compound	system	method	d_TS(Si–Cl) of the bond formed in the reaction [Å]	d_TS(Mo–H) of the bond formed in the reaction [Å]	d_TS(Si–H) of the bond cleaved in the reaction [Å]	lower bound for the imaginary normal-mode frequency of the first-order saddle point [cm^-1]
Si(110), with one H on each top Si atom	reaction Si-H* + MoCl5 → Si-Cl* + MoHCl4, 1.25 nm² cell	r2SCAN+rVV10	2.90	1.82	1.65	142